DFT (r2SCAN) run on polar orthorhombic (Pca21) Hf0.75Zr0.25O2 with Gd on 6.25% of the cation sites and compensating vacancies on 1.56% of the O sites, stress-free, one quasi-random Hf23Zr7Gd2O63 cell, single domain, axis 1 the long one and 3 along the polarization as counted from fluorite (remark: not checked against measurements) finished: piezoelectric strain coefficient d33 = -1.8 pm/V, piezoelectric strain coefficient d31 = -3.0 pm/V, piezoelectric strain coefficient d32 = -2.2 pm/V, piezoelectric strain coefficient d15 = -3.2 pm/V, piezoelectric strain coefficient d24 = 7.1 pm/V, film piezoelectric modulus d33,f under substrate clamping, along c = -3.42 pm/V
DFT (r2SCAN) run on Pca2₁ HfO2 with Ba on 3.12% and Ta on 6.25% of the cation sites, mechanically free, single Hf29Ta2BaO64 SQS, monodomain, long axis as 1, polarization as 3, sign of P taken from the fluorite reference (remark: not checked against measurements) finished: piezoelectric strain coefficient d33 = -1.8 pm/V, piezoelectric strain coefficient d31 = -5.3 pm/V, piezoelectric strain coefficient d32 = -1.5 pm/V, piezoelectric strain coefficient d15 = -3.2 pm/V, piezoelectric strain coefficient d24 = 8.1 pm/V, film piezoelectric modulus d33,f under substrate clamping, along c = -3.68 pm/V
DFT (r2SCAN) run on wurtzite GaN co-doped with Be (4.17% of cation sites) and Zr (4.17% of cation sites), zero external stress, random alloy modelled by one Ga44Be2Zr2N48 SQS, no domain walls (remark: the same calculation in r2SCAN+rVV10 missed its lab check) finished: piezoelectric strain coefficient d33 = 2.9 pm/V, piezoelectric strain coefficient d31 = -1.4 pm/V, piezoelectric strain coefficient d15 = -2.8 pm/V, film piezoelectric modulus d33,f under substrate clamping, along c = 2.14 pm/V
r2SCAN+rVV10 run on wurtzite ZnS with 4.17% Mg on the cation sublattice, zero external stress, random alloy modelled by one Zn46Mg2S48 SQS, no domain walls (remark: not checked against measurements) finished: piezoelectric strain coefficient d33 = 2.5 pm/V, piezoelectric strain coefficient d31 = -1.6 pm/V, piezoelectric strain coefficient d15 = -4.8 pm/V, film piezoelectric modulus d33,f under substrate clamping, along c = 1.52 pm/V
r2SCAN+rVV10 run on Ti-doped polar orthorhombic Hf0.75Zr0.25O2 (Pca2₁) with Ti on 6.25% of cation sites, mechanically free, single Hf23Zr7Ti2O64 SQS, monodomain, long axis as 1, polarization as 3, sign of P taken from the fluorite reference (remark: not checked against measurements) finished: piezoelectric strain coefficient d33 = -2.3 pm/V, piezoelectric strain coefficient d31 = -4.6 pm/V, piezoelectric strain coefficient d32 = -2.3 pm/V, piezoelectric strain coefficient d15 = -4.4 pm/V, piezoelectric strain coefficient d24 = 7.2 pm/V, film piezoelectric modulus d33,f under substrate clamping, along c = -4.20 pm/V
DFT-PBEsol run on polar orthorhombic (Pca21) HfO2 with Ho on 18.8% of the cation sites and compensating vacancies on 4.69% of the O sites, stress-free, one quasi-random Hf26Ho6O61 cell, single domain, axis 1 the long one and 3 along the polarization as counted from fluorite (remark: not checked against measurements; the polar phase is strongly distorted) finished: piezoelectric strain coefficient d33 = -1.1 pm/V, piezoelectric strain coefficient d31 = 4.2 pm/V, piezoelectric strain coefficient d32 = -0.2 pm/V, piezoelectric strain coefficient d15 = 6.3 pm/V, piezoelectric strain coefficient d24 = 10.6 pm/V, film piezoelectric modulus d33,f under substrate clamping, along c = 0.15 pm/V
hybrid DFT (HSE06) run on polar orthorhombic (Pca21) Hf0.5Zr0.5O2 with Al on 3.12% of the cation sites and H on 1.56% of the anion sites, mechanically free, single Zr16Hf15AlO63H SQS, monodomain, long axis as 1, polarization as 3, sign of P taken from the fluorite reference (remark: not checked against measurements) finished: piezoelectric strain coefficient d33 = -2.1 pm/V, piezoelectric strain coefficient d31 = -4.3 pm/V, piezoelectric strain coefficient d32 = -1.9 pm/V, piezoelectric strain coefficient d15 = -4.3 pm/V, piezoelectric strain coefficient d24 = 6.4 pm/V, film piezoelectric modulus d33,f under substrate clamping, along c = -3.79 pm/V